DFT-r2SCAN gives Pd5Bi6 (space group Immm) an unscreened intraband plasma energy of 5.37 eV, a minimum Drude plasma frequency over polarization directions of 4.87 eV, a first (lowest) plasmon energy of 10.72 eV, a −ε1/ε2 at 633 nm of 0.54, a solar absorptance of an opaque sample of 34 % and a visible light transmittance of a 10 nm film of 28 %.
DFT-HSE06 predicts that AgPt2F11 (space group I4/mcm) has a calculated direct band gap of 0.75 eV.
DFT-r2SCAN gives orthorhombic Y2IrSi3 (space group Fmmm, #69) a formation enthalpy of -1.00 eV atom⁻¹.
DFT-HSE06 gives monoclinic HgAl2Br8 (space group C2/m, #12) a calculated direct band gap of 3.18 eV, a calculated band gap with SOC of 3.14 eV and a calculated minimum vertical band gap in the presence of SOC of 3.14 eV.
DFT-r2SCAN predicts that rhombohedral Ca3Mg7Ag2 (space group R-3m, #166) has an electric field gradient Vzz at Ag of -3.58 ×10²¹ V/m² and an asymmetry parameter of the electric field gradient at Ag of 0.00.
DFT-r2SCAN predicts that orthorhombic Zr2AgN (space group Cmcm, #63) has a mean Bader basin volume V_Bader of Zr of 14.8 Å^3, a mean Bader basin volume V_Bader of Ag of 23.1 Å^3 and a mean Bader basin volume V_Bader of N of 12.3 Å^3.
DFT-r2SCAN gives monoclinic Co2Ni2Pt (space group C2/m, #12) an elastic constant C46 of -20.6 GPa.
r2SCAN+U+rVV10 gives monoclinic In2VCl2F2 (space group C2/m, #12) a mean-field critical temperature of 119 K, a Weiss constant θ of -122 K, a bandwidth of spin-wave excitations of 20 meV and a highest magnon speed of 11 km s⁻¹.
r2SCAN+U gives cubic K2YPuO6 (space group Fm-3m, #225) a mean Bader basin volume V_Bader of K of 18.1 Å^3, a mean Bader basin volume V_Bader of Y of 12.4 Å^3, a mean Bader basin volume V_Bader of Pu of 12.8 Å^3 and a mean Bader basin volume V_Bader of O of 15.2 Å^3.
r2SCAN+U predicts that Y2CrO5 (space group Pnma) has a shortest Cr–O bond length of 1.73 angstrom and a shortest Y–O bond length of 2.24 angstrom.
r2SCAN+rVV10 gives orthorhombic SrCaZnSb2 (space group Cmc2_1, #36) a calculated energy band gap of 0.40 eV.
r2SCAN+rVV10 gives FrPaCl6 (space group R-3m) an elastic constant C11 of 25.0 GPa, an elastic constant C12 of 9.3 GPa, an elastic constant C13 of 5.4 GPa, an elastic constant C33 of 25.0 GPa, an elastic constant C44 of -0.1 GPa and an elastic constant C14 of -1.0 GPa.
DFT-HSE06 gives tetragonal BaCaRu2Ge2 (space group P4mm, #99) a calculated energy band gap of 0.00 eV.
r2SCAN shifted to the HSE06 gap predicts that NaLiS (space group P4/nmm) has a threshold energy for direct absorption of 1 per micrometer of 4.24 eV, a calculated optical absorption onset relative to Eg of 0.03 eV, a threshold energy for direct absorption of 10 per micrometer of 5.01 eV, an α_dir(589 nm) of 0.00 per μm and an ideal solar cell efficiency for a 0.5 μm thick absorber with direct absorption only of 0.0 %.
DFT-r2SCAN predicts that rhombohedral NiPd12Cu6 (space group R-3, #148) has a net spin moment of 0.16 μB/atom.
DFT-r2SCAN gives BaCuScS3 (space group Cmcm) a formation enthalpy of -1.89 eV atom⁻¹.